Calculated properties

We ran DFT-r2SCAN on Zr2Pt9Ag (P4/mmm, #123) and found that its electronic density of states N(E_F) with SO coupling is 0.70 per eV per atom.

When V6CrMn2 (C2/m, #12) is calculated with DFT-r2SCAN, the N(E_F) is 0.93 per eV per atom.

We ran r²SCAN+rVV10 on CsAgSnCl6 (P312, #149) and found that its theoretical minimum direct band gap is 2.25 eV and its theoretical band gap with SOC is 2.21 eV.

We ran DFT-r2SCAN on La2MgZn4In3 (P-4m2, #115) and found that its 400–700 nm absorption cross section per volume of a sphere in water in the small-particle limit is 15 μm²/μm³ and its 700–1350 nm absorption cross section per volume of a sphere in water in the small-particle limit is 5.6 μm²/μm³.

When La6Ag5Sb (Immm, #71) is calculated with DFT-r2SCAN, the theoretical band-gap energy is 0.00 eV.

We ran DFT-r2SCAN on ScHfFeRu (F-43m, #216) and found that its position of the reflectivity dip is 480 nm and its reflectivity at the bottom of the spectral dip is 45 %.

When Rb2CoH5 (P4/mmm, #123) is calculated with r²SCAN shifted to the HSE06 gap, the direct optical absorption onset E_onset at 1 μm⁻¹ is 4.13 eV, the theoretical absorption onset relative to the band gap is 1.00 eV, the direct optical absorption onset E_onset at 10 μm⁻¹ is 5.24 eV, the coefficient of direct absorption for 589 nm light is 0.00 per μm and the limiting efficiency of a 0.5-micrometre-thick solar cell based on the direct absorption spectrum is 1.1 %.

We ran DFT-r2SCAN on ScZrCu2 (P4/mmm, #123) and found that its cell volume per atom is 17.1 Å³ per atom.

When SrCu2Sb2 (C2/m, #12) is calculated with DFT-r2SCAN, the lightness (L*) is 77, the a* coordinate in CIELAB color space is -2, the CIE 1976 b* coordinate is 3 and the metric chroma C*_ab is 4.

When rock salt AgBr (Fm-3m, #225) is calculated with DFT-r2SCAN, the ΔE_f is -0.46 eV/atom. Experiment gives AgBr (Fm-3m) a formation enthalpy of -0.52013 eV/atom (298 K).

We ran DFT-r2SCAN on Ta4C2PS (P-6m2, #187) and found that its N(E_F) is 0.32 per eV per atom.

We ran r²SCAN+rVV10 on Mn2HfTe4 (C2/m, #12) and found that its bulk modulus B is 47 GPa.

When Sr9Ni7O21 (P1, #1) is calculated with DFT-HSE06, the theoretical minimum direct band gap is 2.60 eV.

When HfTiSbP (P-3m1, #164) is calculated with DFT-r2SCAN, the Hf 5d partial density of states at the Fermi level per eV per Hf atom is 0.53, the Ti 3d partial density of states at the Fermi level per eV per Ti atom is 0.48, the Sb 5s partial density of states at the Fermi level per eV per Sb atom is 0.006, the Sb 5p partial density of states at the Fermi level per eV per Sb atom is 0.053 and the P 3p partial density of states at the Fermi level per eV per P atom is 0.024.

We ran DFT-r2SCAN on Zr8C3ON3 (R-3m, #166) and found that its V_zz at the N nucleus is 0.44 ×10²¹ V/m², its asymmetry parameter of the electric field gradient at N is 0.23, its abs(C_Q) for N is 0.215 MHz and its highest ν_NQR(N) is 0.174 MHz.

When Y5Pt6 (Cmmm) is calculated with DFT-r2SCAN, the ε_1 at 633 nm is 6.7 and the imaginary part of the dielectric constant at a wavelength of 633 nm is 14.

When C14H20BClFeOSn (P-1, #2) is calculated with r²SCAN+rVV10, the m_e* along a is 1.5 m0 and the effective electron mass at 2° to the b* axis is 15 m0.

We ran DFT-r2SCAN on LaBSe3 (Pna21) and found that its average QTAIM atomic volume of La is 21.8 Å3, its average QTAIM atomic volume of B is 7.7 Å3 and its average QTAIM atomic volume of Se is 30.7 Å3.

When NaNbAs2O7 (P1, #1) is calculated with DFT-r2SCAN, the ΔE_hull is 29 meV/atom, the cohesive energy (E_coh) is 4.95 eV/atom and the theoretical density is 4.12 g/cc.

When Ca2Ti2O5Br2 (I4/mmm, #139) is calculated with r²SCAN+rVV10, the effective mass of electrons is 0.92 m0.

We ran DFT-r2SCAN on Zr6PdAl2 (P-62m, #189) and found that its Drude plasma energy ħΩ_p is 3.79 eV, its root-mean-square Fermi velocity is 3.44 ×10⁵ m/s, its product of resistivity and mean free path is 12.6 ×10⁻¹⁶ Ω m², its plasma frequency along the direction where it is lowest is 2.48 eV, its maximum plasma frequency is 5.55 eV and its resistivity–mean free path product along the best axis is 6.62 ×10⁻¹⁶ Ω m².

When Ca5PbSe6 (C2/m, #12) is calculated with r²SCAN+rVV10, the average QTAIM atomic volume of Ca is 13.9 Å3, the average QTAIM atomic volume of Pb is 24.6 Å3 and the average QTAIM atomic volume of Se is 37.2 Å3.

When Rb2HoYSe4 (P2/m) is calculated with r²SCAN+rVV10 (remark: 4f levels left out), the ΔE_hull is 0.0 meV/atom and the theoretical density is 5.14 g/cc.

When Ti2Rh3Sn2 (R3m, #160) is calculated with DFT-r2SCAN, the Ti 3d orbital occupancy per atom is 2.7, the Ti 3d-band center vs. E_F (occupied states) is -2.51 eV, the Rh 4d orbital occupancy per atom is 8.4, the Rh 4d-band center vs. E_F (occupied states) is -3.39 eV, the Sn 5s orbital occupancy per atom is 1.3 and the Sn 5s-band center vs. E_F (occupied states) is -8.68 eV.

When Ba2Ti6O11N2 (Cm, #8) is calculated with DFT-r2SCAN, the ΔE_hull is 26 meV/atom, the cohesive energy (E_coh) is 6.56 eV/atom and the theoretical density is 4.68 g/cc.

When BaMnGe2Cl8 (P-1) is calculated with r²SCAN+U+rVV10, the V_zz at the Ba nucleus is -9.55 ×10²¹ V/m², the asymmetry parameter of the electric field gradient at Ba is 0.49, the abs(C_Q) for Ba is 54.5 MHz, the highest ν_NQR(Ba) is 28.3 MHz, the V_zz at the Mn nucleus is 5.91 ×10²¹ V/m² and the asymmetry parameter of the electric field gradient at Mn is 0.47.

We ran DFT-r2SCAN on SrCa2LaCo (P4/mmm, #123) and found that its magnetization M is 0.12 Bohr magnetons per atom.

We ran DFT-r2SCAN on ScAl2Ge2 (P-3m1, #164) and found that its closest Al–Ge contact distance is 2.50 Å and its closest Sc–Ge contact distance is 2.87 Å.

We ran DFT-HSE06 on Ba2Ta6O15(TeO3)2 (C2/m, #12) and found that its theoretical minimum direct band gap is 4.46 eV, its theoretical band gap with SOC is 4.32 eV and its theoretical minimum vertical band gap in the presence of SOC is 4.43 eV.

When VIr4Ga3 (I4/mmm, #139) is calculated with DFT-r2SCAN, the average QTAIM charge of V is 1.37 e, the average QTAIM charge of Ir is -0.93 e and the average QTAIM charge of Ga is 0.78 e.

We ran DFT-r2SCAN on La2In8Ga (P4/mmm) and found that its ε_1 at 633 nm is -18 and its imaginary part of the dielectric constant at a wavelength of 633 nm is 21.

When ZnMnP2O7 (P-1) is calculated with r²SCAN+U, the average QTAIM atomic volume of Zn is 10.0 Å3, the average QTAIM atomic volume of Mn is 11.2 Å3, the average QTAIM atomic volume of P is 2.8 Å3 and the average QTAIM atomic volume of O is 14.4 Å3.